First-principles data

CaNi2Pd2Al6 (space group Amm2), at the lattice parameters of CaNi2Pd2Ga6 by PBEsol => mean density of states in a window of roughly ±0.4 eV centred on EF 0.393 states/eV per atom
Ni5B2 (space group Cmmm), FM spin arrangement by SCAN => mean density of states in a window of roughly ±0.4 eV centred on EF 0.650 states/eV per atom, spin polarization ratio near the Fermi energy -29.49 %, largest local spin magnetic moment μ_spin 0.791 μ_B
HfCoSi (space group Pnma) by PBEsol => mean density of states in a window of roughly ±0.4 eV centred on EF 0.681 states/eV per atom
Mn3Fe2IrSi6 (space group C2/m) by LDA => mean density of states in a window of roughly ±0.4 eV centred on EF 0.616 states/eV per atom
CdPbAs2 (space group Ama2), at the lattice parameters of CdSnAs2 by PBEsol => mean density of states in a window of roughly ±0.4 eV centred on EF 0.182 states/eV per atom
FePt2 (space group I4_1/amd), FM spin arrangement by PBEsol => mean density of states in a window of roughly ±0.4 eV centred on EF 0.861 states/eV per atom, spin polarization ratio near the Fermi energy -27.51 %, largest local spin magnetic moment μ_spin 3.033 μ_B
CoPt2Ni8 (space group C2/m), (010) biaxial strain, ε = -0.5% by r²SCAN => mean density of states in a window of roughly ±0.4 eV centred on EF 1.063 states/eV per atom, spin polarization ratio near the Fermi energy -70.05 %, largest local spin magnetic moment μ_spin 2.043 μ_B
TaW3SSe7 (space group P3m1), under uniaxial strain of -1.5% in the [11-20] direction, other dimensions fixed by GFN1-xTB (tight binding) => mean density of states in a window of roughly ±0.4 eV centred on EF 0.326 states/eV per atom, energy difference ΔE with respect to the unstrained lattice 1.922 meV atom⁻¹, tension-positive uniaxial stress -2.296 GPa
RuCo2Ni2Si10 (space group R3m), (0001) biaxial strain, ε = -3.6% by vdW-DF-C09 => mean density of states in a window of roughly ±0.4 eV centred on EF 0.259 states/eV per atom
NbAs2 (space group Pa-3) by MS2 => mean density of states in a window of roughly ±0.4 eV centred on EF 1.252 states/eV per atom
La4PS7 (space group P-4m2) by r2SCAN+SOC => mean density of states in a window of roughly ±0.4 eV centred on EF 0.163 states/eV per atom
Nb3Mo13 (space group Amm2), -2.4% biaxial strain in the (001) plane by HSE06 => mean density of states in a window of roughly ±0.4 eV centred on EF 0.416 states/eV per atom, energy difference ΔE with respect to the unstrained lattice 26.56 meV atom⁻¹, average in-plane stress (tensile positive) -12.13 GPa